Calculations on an O atom (neighbours Ga at 1.85 Å (which has 5 O), In at 2.10 Å (4 O), In at 2.11 Å (5 O); 2.75 Å from the defect) at an O vacancy holding one H (charge 0; as H on metal; the missing O was bonded to 2 In and 1 Ga; nearest metals In at 1.7 Å, In at 2.1 Å, Ga at 2.9 Å, Zn at 3.0 Å and Ga at 3.1 Å) in amorphous InGaZnO4 of low density (5.53 g/cm³) with LAK on r2SCAN geometries (remark: a learned potential made the glass; it may ionize in a larger cell; this form is never the stable one in HSE06) yield a net s spin on the atom (in its PAW sphere) of 0.006 electrons and a net p spin on the atom (in its PAW sphere) of 0.057 electrons.